Calculations on MnCaCl₆ in C2 with hybrid DFT (HSE06) yield a computed max. energy gap near E_F of 2.050 eV, a computed ε(lowest unoccupied) − ε(highest occupied) of 2.050 eV and a maximum local spin moment of 3.240 μB.
Calculations on Zn₅HgTe₆ in P-4m2 with hybrid DFT (HSE06) yield a computed max. energy gap near E_F of 1.645 eV and a computed ε(lowest unoccupied) − ε(highest occupied) of 1.645 eV.
Calculations on Al₂W₃Ti₃ in R32 with DFT (r2SCAN) yield a ΔH_f of -0.17 eV atom⁻¹.
With DFT (r2SCAN), we obtain for ordered KNa₀.₅Li₁.₅NiO₂ in C222 (remark: doubtful: the cell and its end members may not have kept one structure) a formation energy referenced to the I4/mmm phases of KNa₂NiO₂ and KLi₂NiO₂ of 12.28 meV atom⁻¹.
With DFT-PBEsol, we obtain for Al₂Mg₆Ba in P4/mmm a C33 of 52.75 GPa, a C44 of 35.95 GPa and a Hill-averaged Poisson ratio of 0.225.
With r²SCAN+rVV10, we obtain for a vanadium-on-Ti substitution in Fe₂TiO₅ (ferric titanate) in C2/c (substituted fraction x = 1/4) a net magnetic moment of the simulation cell (spin only) of 1 μB and a maximum local spin moment of 3.835 μB.
Calculations on the (010) surface of Ni2SnSb in Pbcm (10.2 Å film) with DFT (r2SCAN) yield an E_vac − E_F of 4.58 eV.
With DFT-PBEsol, we obtain for Al substituting for Mg (4-fold site) in MgV2O4 in R3m (1 in 4) an energy of substitution of -0.07 eV.
Calculations on Ca2CdAg in P4/mmm with hybrid DFT (HSE06) yield a density of states within about 0.4 eV of the Fermi energy of 0.626 states/eV per atom and a formation energy referenced to the Pm-3m phases of CaAg and CaCd of 21.57 meV atom⁻¹.
With TM, we obtain for MgZr3Ir2NiAl2 in Amm2 a computed band gap of 0.00 eV.
Calculations on the (110) face of Mg₂V₂O₇ (magnesium pyrovanadate) in C2/m (d_slab = 10.1 Å) with DFT-PBEsol yield an ionization energy of 7.47 eV.
With HSE06+D3, we obtain for PtSn₂S₆ in C2/m an average interlayer spacing of 5.872 Å.
With hybrid DFT (HSE06), we obtain for Pb substituting for Ga (5-fold site) in Ba2CuGa3Al4 in C222 (1 in 9) an energy of substitution of 0.47 eV.
Calculations on In2B2As3Sb in P1 with DFT (r2SCAN) yield an a of 3.804 Å, a b of 6.752 Å, a c lattice constant of 7.046 Å, a mass per unit volume of 5.787 g/cm^3, a mean nearest-neighbor separation of 2.259 Å and an average distance between In and its 4 nearest neighbours of 2.655 Å.
With TM, we obtain for a Ni₂CoMo(001) slab in Cmcm (d_slab = 8.3 Å) (remark: doubtful: it includes the strain energy of another functional's geometry) a surface energy per unit area of 2.88 J/m².
Calculations on a Fe-on-Ti substitution (Fe(Ti)) in TiLu₂MgO₆ in P2₁/c (substituted fraction x = 1/4) with DFT (r2SCAN) (remark: doubtful) yield a computed max. energy gap near E_F of 1.348 eV.